Calculated properties

1. W4STe7 (Cm): rev-vdW-DF2 average nearest-neighbor distance at the 6-coordinate W site 2.698 angstrom